[LDA] Ag₃AsSe₄ (Pmn2₁) (remark: doubtful: it includes the strain energy of another functional's geometry): heat of formation = 0.0 eV/atom
[r2SCAN] Co₂Ag₂Cu (C2/m): magnetization M = 0.7 Bohr magnetons per atom
[r2SCAN] AuAg₂ (I4₁/amd), neutral Ag-on-Au antisite defect (Ag_Au), 24-atom supercell, Ag-rich conditions: ΔEf = 0.0 eV
[HSE06+D3(BJ)] GeSi₅C₆ (Cm), Al-for-Si substitution (Al_Si) (site 4 of 5), dopant: Al, 10%: DOS near EF (about ±0.4 eV) = 0.037 states/eV per atom
[revPBE0] ordered In₀.₅Ga₀.₂₅Al₀.₂₅N (Amm2), neutral In-site vacancy (V_In), 32-site supercell: calculated widest band gap in the vicinity of the Fermi level = 0.975 eV, calculated energy separation between the highest filled and lowest empty states = 0.975 eV, net spin magnetic moment per cell = 3 μB, highest spin magnetic moment among all atomic sites = 0.689 μB
[r2SCAN] Hf₂Nb₂Zn (I4/mmm): average volume per atom = 19 Å³/atom
[r2SCAN] Ti₂W₃N₅ (P-6m2): cell parameter a = 2.864 Å, unit-cell edge length c = 14.02 Å
[r2SCAN] SrZrCu₁₀ (Pmmm), neutral Cu-site vacancy (V_Cu) (site 4 of 5), 24-site supercell: average outward displacement of the defect's nearest neighbors = -0.013 Å, largest host-atom relaxation distance = 0.145 Å
[r2SCAN] LaHfRh₂ (110) (P4/mmm), d_slab = 6.9 Å: DOS near EF (about ±0.2 eV) = 0.689 states/eV per atom
[PBEsol] RuCo₂Ni₂Al₅ (Cm) (remark: doubtful: it relaxed to a cell whose proportions differ from the given one's by over 8%; without LO-TO splitting): ω_max(Γ) = 364 cm-1
[HSE06] HfSnO₄ (P-42₁m): calculated widest band gap in the vicinity of the Fermi level = 4.414 eV, calculated energy separation between the highest filled and lowest empty states = 4.414 eV
[TM] NbW (001) (P4/nmm), d_slab = 6.5 Å (remark: doubtful: it includes the strain energy of another functional's geometry): specific surface energy = 3.4 J m⁻²
[r2SCAN+rVV10] SnPt₃Se₈ (C2/m), Ga-for-Pt substitution (Ga_Pt) (site 1 of 2), 1 out of 6 (remark: doubtful: it includes the strain energy of another functional's geometry): energy of substitution = 0.1 eV
[PBEsol] ordered SrIn₁.₅Ga₀.₅S₄ (P222): conduction-band effective mass = 0.38 mₑ
[r2SCAN] IrNiCu₂ (110) (P4mm), d_slab = 3.7 Å: magnetization M = 0.5 Bohr magnetons per atom
[r2SCAN] HfTi₃N (Pmn2₁), neutral Ti-site vacancy (V_Ti) (13-fold site), 30-site supercell: average outward displacement of the defect's nearest neighbors = 0.114 Å, largest host-atom relaxation distance = 0.170 Å
[SCAN+rVV10] MAX-phase Ti₂AlN, Na-for-Al substitution (Na_Al), 1 out of 8: DOS near EF (about ±0.4 eV) = 0.489 states/eV per atom
[r2SCAN+SOC] Mg2Th (Fd-3m): DOS near EF (about ±0.4 eV) = 0.919 states/eV per atom
[vdW-DF3-opt2] ordered Mg₀.₄Cd₀.₄Zn₀.₂S (010) (Cm), d_slab = 8.0 Å: calculated E_gap = 2.3 eV
[r2SCAN] Ag₂NiAu (Cmmm): DOS near EF (about ±0.4 eV) = 0.873 states/eV per atom, arithmetic mean of the Voigt and Reuss shear moduli = 37.26 GPa, Hill Young's modulus EH = 102.4 GPa, polycrystalline Poisson's ratio ν (Hill average) = 0.375, isotropic aggregate VP = 3.845 km s⁻¹, aggregate shear-wave velocity VS = 1.721 km s⁻¹
[MACE-MPA-0 (machine-learned potential)] Cu3InP2O8 (C2/m): average volume per atom = 12 Å³/atom
[HSE12] V₃S₄ (trivanadium tetrasulfide) (P6₃/m), Te-for-S substitution (Te_S) (4-fold site), 1 out of 16: DOS near EF (about ±0.4 eV) = 0.170 states/eV per atom
[PBEsol] SnSi₂Ge₃ (P6₃mc), neutral Ge-site vacancy (V_Ge) (next to 4 Si), 36-site supercell (remark: doubtful): net spin magnetic moment per cell = 0.250 μB, highest spin magnetic moment among all atomic sites = 0.041 μB
[HSE06] ZnIn₂SnSb₄ (100) (I-42m), d_slab = 16.0 Å: electron affinity (EA) = 4.4 eV